amorphous GaZnO_x (Ga/Zn = 5/1), Ga atom (bonded to 5 O; 3.34 Å from the defect) at an O vacancy (charge +2; the missing O was bonded to 2 Ga and 1 Zn; nearest metals Zn at 2.2 Å, Ga at 2.4 Å, Ga at 2.9 Å, Zn at 3.3 Å and Ga at 3.3 Å) | r2SCAN (remark: such values missed their lab check; a learned potential made the glass; includes a lasting rearrangement of the glass) | ⁷¹Ga quadrupole coupling constant (C_Q) -7.3 MHz | EFG tensor asymmetry 0.74
alpha-aluminium oxide, La–Si complex (La_{Al}–Si_{Al}), charge -1, atom: Al with 6 O at 2.00 to 2.04 Å and 1 Si at 2.30 Å, 2.3 Å from the defect | PBEsol ΔSCF on r²SCAN geometries (remark: such values missed their lab check, which had only other elements) | change in aluminum 2p binding energy from its perfect-crystal value -0.88 eV